Calculated properties

Within r²SCAN+rVV10 with HSE06 band edges, I4/mmm Na4OI2(001) on Fm-3m NaI(100) is found to have a ΔE_v (film relative to the substrate) of 0.731 eV and a ΔE_c (film relative to the substrate) of -0.0131 eV.

Within r²SCAN+rVV10 with HSE06 band edges, a tetragonal Ga₂AsP(100) [zincblende (110)]/cubic AlAs(110) stack is found to have a ΔE_v (film relative to the substrate) of 0.414 eV and a ΔE_c (film relative to the substrate) of 0.194 eV.

Within r²SCAN+rVV10 with HSE06 band edges, a hexagonal CuScO₂(112̄0)/trigonal BaSb₂O₆(101̄2) stack is found to have a ΔE_v (film relative to the substrate) of 3.20 eV and a ΔE_c (film relative to the substrate) of 1.99 eV.

Within r²SCAN+rVV10 with HSE06 band edges, a zinc-blende BeTe(111)B/orthorhombic Ag₂BaSnSe₄(010) stack is found to have a ΔE_v (film relative to the substrate) of -0.112 eV and a ΔE_c (film relative to the substrate) of 1.40 eV.

a tetragonal Si₃Ge(112) [diamond structure (110)]/tetragonal ZnSiAs₂(110) stack was studied in r²SCAN+rVV10 with HSE06 band edges, where its ΔE_v (film relative to the substrate) equals 0.304 eV and its ΔE_c (film relative to the substrate) equals -0.565 eV.

Within r²SCAN+rVV10 with HSE06 band edges, Fm-3m LiF(100) on Immm LiC(101) is found to have a ΔE_v (film relative to the substrate) of -3.21 eV and a ΔE_c (film relative to the substrate) of 4.00 eV.

Within r²SCAN+rVV10 with HSE06 band edges, an orthorhombic CaZrO₃(100)/orthorhombic InBr(110) stack is found to have a ΔE_v (film relative to the substrate) of -3.36 eV and a ΔE_c (film relative to the substrate) of 0.970 eV.

a layered antiperovskite Na₄OI₂(001)/monoclinic Ba₃P₁₄(010) stack was studied in r²SCAN+rVV10 with HSE06 band edges, where its ΔE_v (film relative to the substrate) equals -0.0808 eV and its ΔE_c (film relative to the substrate) equals 1.21 eV.